When Na₂ZnSiO₄ in Pc, #7 is calculated with DFT-HSE06, the calculated least direct gap is 5.23 eV, the density is 3.35 g/cm³ and the energy above competing phases is -25 meV/atom. Experiment gives it a density of 3.4 g/cm³ (single crystal). We ran DFT-HSE06 on LiScBr₂ in P6₃/mmc, #194 and found that its calculated least direct gap is 1.18 eV. We ran DFT-HSE06 on K3Sb2Cl9 in P321 and found that its calculated least direct gap is 3.25 eV. When MoF₃ in Cmmm, #65 is calculated with DFT-HSE06, the calculated least direct gap is 3.91 eV and the density is 3.90 g/cm³. Experimentally, MoF3 (R-3c) has a density of 4.64 g/cm³.